Simulation summary

A Te substitutional on O (Te_O) in baddeleyite (zirconium(IV) oxide) (charge +2, on the O site with 3 Zr at 2.05 to 2.16 Å, atom: Zr with 6 O at 2.03 to 2.29 Å and 1 Te at 2.63 Å, 2.5 Å from the defect) was studied in PBEsol ΔSCF on r²SCAN geometries (remark: such values missed their lab check, which had only other elements; less sure, as charge may have moved towards the hole), where its core-level Zr 3d binding-energy shift (relative to the perfect crystal) equals -0.26 eV.
manganese interfacial diffusion at the coincidence-lattice interface of Cu(111) against N-terminated WC-type TaN(0001) (matched at 4:3 surface cells, rotated by 30°, TaN strained by -0.6% and -0.6%) was studied in r²SCAN (remark: this method missed its lab check; an idealized interface), where its migration barrier of the pair of substitutional Mn and a vacancy on Cu sites (along [-101]) equals 0.80 eV and its migration barrier of the pair of substitutional Mn and a vacancy on Cu sites (along [1-21]) equals 0.80 eV.
The band of the antisymmetric stretch of H bonded to Mo and Si (mixed with the symmetric stretch of H bonded to Mo and Si; 2 modes per cell) at the reacting site after the step SiH3(NiPr2) → SiH3* + NiPr2* on bare Mo(110) surface (1.1 nm² cell) was studied in PBEsol (remark: not checked against measurements; the product may have lower forms), where its infrared intensity (per cell, field normal to the surface) equals 0.3 km/mol.
nitrogen substituting for oxygen in amorphous indium gallium zinc oxide (In:Ga:Zn = 2:2:1) (at an O site originally bonded to Ga at 1.86 Å, Ga at 1.92 Å, In at 2.17 Å) was studied in HSE06 (remark: a learned potential made the glass; not checked against measurements, and a related check on crystals missed; the RPA puts such levels lower in energy; one site in one model), where its transition level below conduction band (+1/-1) equals 0.92 eV.
An O atom (bonded to 1 Ga and 2 Zn at 1.82 to 1.91 Å) in amorphous 1:3:6 indium-gallium-zinc oxide (defect-free, quenched sample 7) was studied in r²SCAN with semicore states (remark: such values missed their lab check; a learned potential made the glass), where its quadrupole coupling C_Q of ¹⁷O equals 5.06 MHz.
the Ta_4 cluster on α-cristobalite SiO2(101) (2.4 OSiMe3/nm², 2.4 OH/nm²) (lowest flat-lying form) was studied in r²SCAN+rVV10 (remark: may include a change of the surface itself; an atom lies within the surface; the flat form isn't level), where its shortest Ta-Ta distance within the cluster equals 2.46 Å, its shortest distance to a surface O atom equals 2.03 Å, its net Bader charge on the cluster equals 2.02 e, its net Hirshfeld spin moment on the cluster equals 0.1 μB and its adhesion energy against the free cluster frozen in this shape (positive if bound) equals 3.56 eV.
An interstitial Ti atom (Ti_i) in cubic boron monophosphide (charge +1, 3 unpaired electrons) was studied in HSE06, where its distance from Ti to B (the 4 nearest B) equals 2.07 Å, its stretching force constant between Ti and B (the 4 nearest B) equals 10.0 eV/Å², its distance from Ti to P (the 6 nearest P) equals 2.39 Å and its stretching force constant between Ti and P (the 6 nearest P) equals 9.3 eV/Å².
the reaction Ti(CH3)Cl3* + H* → Ti(CH3)Cl2* + HCl* on Al-terminated Al3Ti(110) was studied in harmonic transition-state theory on r²SCAN+rVV10//rev-vdW-DF2 (remark: the same calculation in rev-vdW-DF2 missed its lab check on barriers; may include the slab's own magnetism; DFT didn't follow the whole path), where its log10 of the forward rate constant in s⁻¹ (200 °C, per site at unit coverages) equals -6.2, its log10 of the forward rate constant in s⁻¹ (300 °C, per site at unit coverages) equals -2.7, its log10 of the forward rate constant in s⁻¹ (400 °C, per site at unit coverages) equals -0.2 and its log10 of the backward rate constant in s⁻¹ (300 °C, per site at unit coverages) equals 9.8.
a shorted capacitor of wurtzite Al0.67Sc0.33N (0001) on Mo(110) and under Al(111) (8 cation planes thick, ordered alloy with zigzag chains of the rarer cation, bcc Mo and fcc Al strained to fit the film, abrupt single-domain model, at the bottom electrode) was studied in LDA on r²SCAN+rVV10 geometries (remark: the same calculation in r2SCAN+rVV10 missed its lab check; an electrode reconstructed; includes any change in the interface's bonding), where its change in the electron barrier on polarization switching (pointing away from the electrode minus toward it) equals -0.39 eV.
Within rev-vdW-DF2, SiH2I2* → SiH2I* + I* on the Si-terminated Mo3Si(110) surface with 3.7 N(CH3)2/nm² preadsorbed (1.35 nm² cell) (remark: this method missed its lab check on clean surfaces' barriers; the layer rearranges into a higher form than its reference, and a lower one may exist; the search may have missed a lower arrangement of the layer; any barrier to entering the layer is left out) is found to have an energy of the transition state relative to the gas-phase reactant of -1.20 eV.
An O atom (neighbours Ga at 1.81 Å (which has 4 O), Zn at 1.94 Å (3 O), In at 2.09 Å (5 O); 2.86 Å from the defect) at an O vacancy (charge 0; the missing O was bonded to 1 Ga and 3 Zn; nearest metals Zn at 1.6 Å, Ga at 1.7 Å, Zn at 2.3 Å, Zn at 2.5 Å and In at 3.2 Å) in amorphous 3:2:1 indium-gallium-zinc oxide (1 eV broadening, energy scale calibrated to ZnO's measured peak) was studied in LAK with a full core hole on r²SCAN geometries (remark: such values missed their lab check; a learned potential made the glass), where its onset of the O K-edge absorption (where the cross-section reaches 0.25 Mb) equals 532.16 eV, its centroid of the O K-edge absorption (over 528 to 548 eV) equals 538.50 eV, its peak energy of the O K-edge absorption (1st of 3 peaks) equals 534.1 eV, its peak energy of the O K-edge absorption (2nd of 3 peaks) equals 537.5 eV and its peak energy of the O K-edge absorption (3rd of 3 peaks) equals 544.2 eV.
An ordered monolayer of the carboxylic acid C7H5F9O2 (R-COOH → RCOO* + ½ H2, R = 1H,1H,2H,2H-perfluorohexyl) on clean (110) facet of NiAl was studied in optB88-vdW on rev-vdW-DF2 geometries (remark: this kind of calculation missed its lab check), where its packing density with the lowest energy per molecule (out of 2.47, 2.89 and 3.46) equals 2.89 molecules/nm².
Within r²SCAN on HSE06 geometries, Pt on Ti's site in rutile TiO2 (P42/mnm) (charge +1, spin 1/2, about C1 symmetry, nucleus: Pt with 6 O at 1.90 to 1.99 Å, part of the defect, 1.9 Å from the atom with the most spin) (remark: transition-metal guests' couplings missed their lab check; much of the isotropic part may be the PAW potential's error; the orbital term is left out, and may be large; in a test radical the isotropic part was over 25% off the all-electron value) is found to have an isotropic ¹⁹⁵Pt hyperfine coupling a of -415 MHz.
An Al substitutional on In adjacent to a Mg substitutional on In (Al_In–Mg_In) in bixbyite diindium trioxide (charge 0, spin 1/2, on the In site with 6 O at a mean 2.18 Å and the In site with 6 O at a mean 2.19 Å, about C1 symmetry, nucleus: O with 1 Al at 1.93 Å, 2 In at 2.25 to 2.26 Å and 1 Mg at 2.28 Å, 2.54 Å from the atom with the most spin) was studied in HSE06 (remark: a lower, rearranged state exists), where its principal ¹⁷O hyperfine value (smallest in size) equals 0.38 MHz, its principal ¹⁷O hyperfine value (middle in size) equals 0.68 MHz, its principal ¹⁷O hyperfine value (largest in size) equals -70.7 MHz and its core-polarization part of the isotropic ¹⁷O hyperfine coupling equals 20.4 MHz.
Within LAK on r²SCAN geometries, O-doped InN (P63mc, 2.78% of N sites substituted, 8.9×10²⁰ cm⁻³) (periodic array of neutral dopants, at the undoped r2SCAN lattice, no spin-orbit coupling) (remark: the same calculation in HSE06 missed its lab check) is found to have a computed change in the band gap (undoped host with as many electrons in jellium) of -0.018 eV, a rise of the absorption edge (undoped host with as many electrons in jellium) of 1.662 eV, an optical effective mass (undoped host with as many electrons in jellium) of 0.413 m_e and a unscreened plasma energy (undoped host with as many electrons in jellium) of 1.72 eV.
The reaction SiH2(g) + CH3* → CH2(SiH3)* (insertion in a surface bond) at a surface Si atom on 2×1-reconstructed 3C-SiC(001) surface, otherwise fully H-terminated (a neighbouring Si bears H, 1.52 nm² cell) was studied in transition-state theory on HSE06-D3(BJ)//r²SCAN+rVV10 (remark: not checked against measurements), where its log10 of the rate constant of crossing the barrier in s⁻¹ (from the adsorbed state, 1100 °C) equals 10.1.